| crystal | system | method | remark | result |
|---|---|---|---|---|
| Co(CO)3(NO) on the bare rhodium (111) surface | 1.01 intact molecules per nm² | r²SCAN+rVV10 | at best metastable, as a reacted form is lower in r2SCAN+rVV10 | net Bader charge of the adsorbate -0.33 e; Φ(with adsorbate) − Φ(without adsorbate) 0.18 eV |
| SiH2OC(CH3)(CHC(CH3)(O))/IrSi(011) (Si-terminated, cell axes b < a < c) | - | rev-vdW-DF2 | some starts fell apart, so it may be short-lived | net Bader charge of the adsorbate -0.74 e; ΔΦ upon adsorption (1 adsorbate per 1.57 nm²) -0.13 eV; highest harmonic vibrational frequency of the adsorbate 3064 cm⁻¹ |
| O2 adsorbed on Ru(0001) precovered with 0.6 cymene per nm² | 1.59 nm² cell, cymene: p-cymene | rev-vdW-DF2 | an adsorbed state may be short-lived | net Bader charge of the adsorbate -0.84 e; change in surface work function after adsorption 0.17 eV; highest harmonic vibrational frequency of the adsorbate 632 cm⁻¹ |
| AlEt3 adsorbed on hydroxylated α-Al2O3(0001), with 15.3 bridging OH per nm² | 0.73 intact molecules per nm² | r²SCAN+rVV10 | - | net Bader charge of the adsorbate 0.04 e; shift in the local vacuum level above the surface upon adsorption 0.76 eV |
| Si(OEt)4 adsorbed on amorphous HfO2 with 6.7 OH per nm² | 0.84 intact molecules per nm² | r²SCAN+rVV10 | one small patch, and a learned potential made the glass; a bond of the surface opens | net Bader charge of the adsorbate 0.05 e; shift in the local vacuum level above the surface upon adsorption -0.39 eV |
| CoCp2 adsorbed on bare α-quartz SiO2(0001), closed by siloxane bridges | 0.70 intact molecules per nm² | r²SCAN+rVV10 | - | net Bader charge of the adsorbate 0.01 e; shift in the local vacuum level above the surface upon adsorption -0.02 eV; absolute Hirshfeld spin moment of the adsorbate 0.98 Bohr magnetons |
| CHCHCHC adsorbate on Ir(111) | - | rev-vdW-DF2 | - | net Bader charge of the adsorbate -0.54 e; ΔΦ upon adsorption (1 adsorbate per 1.03 nm²) -0.65 eV; highest harmonic vibrational frequency of the adsorbate 3016 cm⁻¹ |
| Mo(CO) adspecies on the Si termination of tetragonal MoSi2(112) | - | rev-vdW-DF2 | - | net Bader charge of the adsorbate -0.02 e; ΔΦ upon adsorption (1 adsorbate per 1.24 nm²) 0.17 eV; highest harmonic vibrational frequency of the adsorbate 1925 cm⁻¹ |
| BF3 adsorbed on H-terminated Si(111), with one H on each top Si atom | 0.87 intact molecules per nm² | r²SCAN+rVV10 | - | net Bader charge of the adsorbate -0.04 e; shift in the local vacuum level above the surface upon adsorption 0.06 eV |
| Mo(cyclo[C(CHCH3)CHCHCHCH])/Mo(110) | - | rev-vdW-DF2 | - | net Bader charge of the adsorbate -1.40 e; ΔΦ upon adsorption (1 adsorbate per 1.12 nm²) -1.05 eV; highest harmonic vibrational frequency of the adsorbate 3017 cm⁻¹ |
| CoF adsorbate on Co(0001) | - | rev-vdW-DF2 | - | net Bader charge of the adsorbate -0.11 e; ΔΦ upon adsorption (1 adsorbate per 0.85 nm²) 0.95 eV; highest harmonic vibrational frequency of the adsorbate 659 cm⁻¹ |
| atomic hydrogen on the bare MgO(100) surface | θ = 0.71 nm⁻² | r²SCAN+rVV10 | - | net Bader charge of the adsorbate 0.28 e; shift in the local vacuum level above the surface upon adsorption 0.75 eV; absolute Hirshfeld spin moment of the adsorbate 0.16 Bohr magnetons |
| octafluorocyclobutane adsorbed on hydroxylated wurtzite ZnO(10-10), with 3.0 terminal OH, 3.0 bridging OH and 3.0 H2O per nm² | 0.75 intact molecules per nm² | r²SCAN+rVV10 | - | net Bader charge of the adsorbate -0.04 e; shift in the local vacuum level above the surface upon adsorption -0.02 eV |
| SiFI2 adsorbate on the Ni/Si-terminated NiSi(111) facet | - | rev-vdW-DF2 | - | net Bader charge of the adsorbate -0.11 e; ΔΦ upon adsorption (1 adsorbate per 1.16 nm²) 0.03 eV; highest harmonic vibrational frequency of the adsorbate 825 cm⁻¹ |
| dmap adsorbed on Ni-terminated δ-Ni2Si(100) (axes b < a < c) | dmap: 1-dimethylamino-2-propoxide | rev-vdW-DF2 | - | net Bader charge of the adsorbate -0.66 e; ΔΦ upon adsorption (1 adsorbate per 1.05 nm²) -1.23 eV; highest harmonic vibrational frequency of the adsorbate 3044 cm⁻¹ |
| MeSH adsorbed on diamond(100)-(2×1), with one H on each dimer atom | 0.99 intact molecules per nm² | r²SCAN+rVV10 | - | net Bader charge of the adsorbate -0.01 e; shift in the local vacuum level above the surface upon adsorption 0.28 eV |
| SiH bound to the Si-terminated (210) face of TiSi (unit cell with b < c < a) | - | rev-vdW-DF2 | - | net Bader charge of the adsorbate -0.36 e; ΔΦ upon adsorption (1 adsorbate per 0.97 nm²) 0.09 eV; highest harmonic vibrational frequency of the adsorbate 1699 cm⁻¹ |
| Hf(NH3)F adsorbate on the Hf/N-terminated HfN(100) facet | - | rev-vdW-DF2 | the program warned about an electronic state | net Bader charge of the adsorbate 0.10 e; ΔΦ upon adsorption (1 adsorbate per 1.03 nm²) -0.67 eV; highest harmonic vibrational frequency of the adsorbate 3335 cm⁻¹ |
| Pt(MeCp)(CH3)3 adsorbed on Si-terminated PtSi(011) (axes b < a < c) precovered with 3.8 N(CH3)2 per nm² | slab cell with a surface area of 1.58 nm² | rev-vdW-DF2 | - | net Bader charge of the adsorbate -0.01 e; change in surface work function after adsorption 0.06 eV; highest harmonic vibrational frequency of the adsorbate 3150 cm⁻¹ |
| NH adsorbate on W(110) | - | rev-vdW-DF2 | - | net Bader charge of the adsorbate -0.97 e; ΔΦ upon adsorption (1 adsorbate per 1.14 nm²) -0.26 eV; highest harmonic vibrational frequency of the adsorbate 3381 cm⁻¹ |
| O adatom on freestanding monolayer MoSe2 | θ = 0.66 nm⁻² | r²SCAN+rVV10 | - | net Bader charge of the adsorbate -1.13 e; shift in the local vacuum level above the surface upon adsorption 0.00 eV; absolute Hirshfeld spin moment of the adsorbate 0.00 Bohr magnetons |
| CH3CH(CH2)CH3 adsorbed on Al/Ir-terminated IrAl(110) | - | rev-vdW-DF2 | - | net Bader charge of the adsorbate -0.17 e; ΔΦ upon adsorption (1 adsorbate per 1.02 nm²) -0.44 eV; highest harmonic vibrational frequency of the adsorbate 3008 cm⁻¹ |
| Mo(CH3NCH2)(N(CH3)2) adsorbed on Mo/N-terminated β-Mo2N(001) | - | rev-vdW-DF2 | - | net Bader charge of the adsorbate -0.40 e; ΔΦ upon adsorption (1 adsorbate per 1.08 nm²) -0.85 eV; highest harmonic vibrational frequency of the adsorbate 3045 cm⁻¹ |
| HCl adsorbed on TiN(111) terminated by a NH monolayer that continues the N sublattice | 1.08 intact molecules per nm² | r²SCAN+rVV10 | an idealized termination; at best metastable, as a reacted form is lower in r2SCAN+rVV10 | net Bader charge of the adsorbate -0.05 e; Φ(with adsorbate) − Φ(without adsorbate) 0.64 eV |
| SiClN(CH3)2 adsorbed on Si-terminated Mo5Si3(110) | - | rev-vdW-DF2 | - | net Bader charge of the adsorbate -0.10 e; ΔΦ upon adsorption (1 adsorbate per 1.01 nm²) -0.32 eV; highest harmonic vibrational frequency of the adsorbate 3044 cm⁻¹ |
| H2S on AlN(0001) with 75% of top Al sites capped by NH2 and 25% by NH3 | 1.00 intact molecules per nm² | r²SCAN+rVV10 | the slab has an unscreened polarization field | net Bader charge of the adsorbate -0.04 e; shift in the local vacuum level above the surface upon adsorption 0.28 eV |
| CH3CH(CH2)OH adsorbate on Ni(111) | - | rev-vdW-DF2 | - | net Bader charge of the adsorbate -0.16 e; ΔΦ upon adsorption (1 adsorbate per 0.85 nm²) -1.06 eV; highest harmonic vibrational frequency of the adsorbate 3579 cm⁻¹ |
| Ti(cyclo[CCHCHCHCH])(N(CH3)2)3 adsorbed on Al-terminated γ-TiAl(110) | - | rev-vdW-DF2 | - | net Bader charge of the adsorbate -1.51 e; ΔΦ upon adsorption (1 adsorbate per 1.83 nm²) -0.69 eV; highest harmonic vibrational frequency of the adsorbate 3136 cm⁻¹ |
| Ti(OiPr)4 adsorbed on amorphous Si3N4 with 4.3 NH2 and 4.3 NH per nm² | coverage 0.43 per nm², intact | r²SCAN+rVV10 | partly dissociated, with a bond stretched by over 18%; one small patch, and a learned potential made the glass; the surface is metastable, as it has a lower form; a bond of the surface opens | net Bader charge of the adsorbate -0.13 e; shift in the local vacuum level above the surface upon adsorption -0.23 eV |
| CH4 on the bare tantalum (110) surface | 0.81 intact molecules per nm² | r²SCAN+rVV10 | - | net Bader charge of the adsorbate -0.03 e; Φ(with adsorbate) − Φ(without adsorbate) -0.11 eV |
| Ta(N(CH3)2)3(ads) on Al3Ta(110) (Al termination) | - | rev-vdW-DF2 | - | net Bader charge of the adsorbate -0.95 e; ΔΦ upon adsorption (1 adsorbate per 1.86 nm²) -0.73 eV; highest harmonic vibrational frequency of the adsorbate 3020 cm⁻¹ |
| TiCl4 on Si-terminated C54 TiSi2(111) with 17.6 preadsorbed Ti atoms per nm² | slab cell with a surface area of 1.36 nm² | rev-vdW-DF2 | it may split as it lands | net Bader charge of the adsorbate -2.15 e; change in surface work function after adsorption 0.32 eV; highest harmonic vibrational frequency of the adsorbate 278 cm⁻¹ |